Simulation summary

| compound | case | theory | remark | energy to move that O into the electrode [eV] |
|---|---|---|---|---|
| short-circuited Mo(110)/ZrO₂(001)/Mo(110) capacitor with a polar Pca2_1 film | 8 cation planes thick, bcc Mo strained to fit the film, abrupt single-domain model, polarization counted from cubic fluorite, polarized from bottom to top, with one O moved from the film's outermost layer into the electrode at the bottom interface, one per 80 Å², neutral cell | LDA on r²SCAN+rVV10 geometries | the same calculation in r2SCAN+rVV10 missed its lab check | 2.82 |
| short-circuited Ru(0001)/ZrO₂(001)/Ru(0001) capacitor with a polar Pca2_1 film | 8 cation planes thick, hcp Ru strained to fit the film, abrupt single-domain model, polarization counted from cubic fluorite, polarized from bottom to top, with one O moved from the film's outermost layer into the electrode at the bottom interface, one per 80 Å², neutral cell | LDA on r²SCAN+rVV10 geometries | the same calculation in r2SCAN+rVV10 missed its lab check; the electrode is strained by up to 5.5% | 3.71 |
| short-circuited WSi₂/o-ZrO₂/WSi₂ heterostructure (polar Pca2_1 phase, Si-terminated electrodes, all layers (001)-oriented) | 8 cation planes thick, tetragonal WSi2 strained to fit the film, abrupt single-domain model, polarization counted from cubic fluorite, polarized from bottom to top, with one O moved from the film's outermost layer into the electrode at the top interface, one per 53 Å², neutral cell | PBEsol with a finer k-mesh on r²SCAN+rVV10 geometries | the same calculation in r2SCAN+rVV10 missed its lab check | 3.68 |
| short-circuited TaC(111)/Hf₀.₅Zr₀.₅O₂(001)/TaC(111) capacitor with a polar Pca2_1 film and Ta-terminated electrodes | 8 cation planes thick, ordered alloy, rock-salt TaC strained to fit the film, abrupt single-domain model, polarization counted from cubic fluorite, polarized from bottom to top, with one O moved from the film's outermost layer into the electrode at the top interface, one per 79 Å², neutral cell | spin-polarized r²SCAN+rVV10 on geometries relaxed without spin | the same calculation in r2SCAN+rVV10 missed its lab check; an electrode reconstructed; the defect may be spread over several sites | 2.69 |